Simulation summary

- MgHfNi2 in Fm-3m: SevenNet-0 (machine-learned potential) E_form -0.40 eV atom⁻¹
- InWTi₂ in P4/mmm, no. 123, uniaxial strain ∥ [110]: +1%: PET-OMat-S (machine-learned potential) lowest ω_opt(Γ) (< 0 if imaginary) 113.1 cm⁻¹
- Sn₂Pd in Fm3̄m, no. 225: HSE06 maximum phonon frequency at Γ (simulation cell) 163.9 cm⁻¹
- calcium magnesium silicide in P4/nmm, no. 129: PBEsol bulk modulus K 51 GPa
- GaRu₂Hf in P4/mmm, no. 123: r2SCAN E_form -0.65 eV atom⁻¹
- RuW₂MoCN in Imm2, no. 44: r²SCAN+SOC V/N 12.0 Å3/atom
- SbS₂ in C2/m, no. 12, +1% (001) biaxial strain: PET-MAD-S 1.6+D3(BJ) (machine-learned potential) V/N 23.5 Å3/atom
- MgSnF6 in Fm-3m: r²SCAN0 calculated lowest direct bandgap 8.888 eV
- AlLa₂Mg in Fm3̄m, no. 225: PBEsol density of states N(E) averaged over approximately E_F ± 0.2 eV 0.828 states/eV per atom, average v_F 2.879 10⁵ m/s, Hill-averaged shear modulus G_H 26.40 GPa, E_VRH 66.07 GPa, second-order elastic constant C11 60.99 GPa, second-order elastic constant C12 35.89 GPa
- Sc₃H₂FBr₃I₃ in Cm, no. 8: rVV10 bulk modulus K 33 GPa
- TlCdCsCl₆ in P312, no. 149: DSH calculated lowest direct bandgap 5.847 eV
- 4Hb-tantalum(IV) sulfide, (0001) in-plane biaxial strain of +1%, no out-of-plane cell relaxation: HSEsol density of states N(E) averaged over approximately E_F ± 0.4 eV 0.446 states/eV per atom